Calculated properties

PBEsol on HSE06 geometries gives an O vacancy (charge 0; 4.5 Å into the amorphous Al2O3 from the interface; nearest its centre are Al at 1.7 Å, Al at 1.9 Å and Al at 2.0 Å) in a stack of Al2O3 on cation-terminated In0.5Ga0.5As(001) (remark: atoms' shifts narrowly missed their lab check; one small model of the interface; the alloy is an ordered stand-in) an initial-state Al 2p binding-energy shift caused by the defect (one atom 1.7 Å from the defect's centre) of 0.06 eV, an initial-state Al 2p binding-energy shift caused by the defect (one atom 1.9 Å from the defect's centre) of 0.16 eV, an initial-state Al 2p binding-energy shift caused by the defect (one atom 2.0 Å from the defect's centre) of 0.23 eV, an initial-state O 1s binding-energy shift caused by the defect (mean over 2 atoms 2.6 Å from the defect's centre) of 0.10 eV, an initial-state O 1s binding-energy shift caused by the defect (one atom 2.7 Å from the defect's centre, the lower in value of 2 sorts there) of 0.13 eV and an initial-state O 1s binding-energy shift caused by the defect (one atom 2.7 Å from the defect's centre, the higher in value of 2 sorts there) of 0.27 eV.